Computed values

Within r2SCAN+rVV10, one CH4 molecule in amorphous SiO2 (at one cell's lowest site, centred 3.01 Å from the nearest atom of the undisturbed glass, closest contact H to O 2.68 Å, at rest) (remark: a learned potential made the glass) is found to have a harmonic wavenumber of the guest with the glass held still (13th highest mode) of 130 cm-1 and a harmonic wavenumber of the guest with the glass held still (14th highest mode) of 70 cm-1.